With PBEsol, we obtain for the band of the Hf-N stretch of N bonded to two C and Hf (mixed with the skeletal bend at N bonded to two C and Hf; one mode per cell) at the reacting site after the step N-Hf(NH2)(NMe2)2* + NH3 → N-Hf(NH2)2(NMe2)* + HNMe2 (earlier: Hf(NMe2)4 binds at N-H and loses NMe2 as HNMe2, then NH3 replaces the grafted group's NMe2 with NH2, releasing HNMe2) on NH$_{2}$/NH-terminated β-Si$_{3}$N$_{4}$(0001) (6.0 NH$_{2}$ nm⁻², 6.0 NH nm⁻²) (1.5 nm² surface cell) (remark: such values missed their lab check in r2SCAN+rVV10; another conformer than in r2SCAN+rVV10; the product may have lower forms; less sure, as it couples to atoms that were held) a harmonic frequency ω of 512 1/cm. Calculations on the band of the bend of OH bonded to Si (mixed with the motion of the slab's own bonds; the 3rd highest in wavenumber of 3 such; one mode per cell) at the reacting site before the step O-H* + SiMe3(OEt) → O-SiMe2(OEt)* + CH4 on amorphous SiO$_{2}$ surface with 4.1 OH groups per nm² (1.5 nm² surface cell) with PBEsol (remark: such values missed their lab check in r2SCAN+rVV10; one small patch, and a learned potential made the glass; less sure, as it couples to atoms that were held) yield a harmonic frequency ω of 814 1/cm.